Calculated properties

Compound	Space group	Functional	Remark	Formation energy [eV per atom]
Ga2Al3P2As3	Imm2	PET-OMAD-S+D3(BJ) (machine-learned potential)	-	-0.4
Cd₃Mg₂O₆Zn	C2/m	r2SCAN+D3(BJ)	doubtful: it includes the strain energy of another functional's geometry	-1.9
Ge₃HfO₁₆Si₄	P1	PBEsol	-	-2.4
AlB3Sb3As	R3m	r2SCAN	doubtful: it includes the strain energy of another functional's geometry	0.3